DFT results

PBEsol ΔSCF on r2SCAN+rVV10 geometries gives an N atom (in a molecule with no bond to the surface; bonded to 2 C) of intact adsorbed 1,2,4-triazole on α-Al₂O₃ (0001) (hydroxylated, bridging OH: 15.3 nm⁻²) (surface concentration Γ = 0.73 nm⁻²) a core-level N 1s binding energy (from the vacuum level of the adsorbate-free surface, calibrated to one measured line) of 403.71 eV.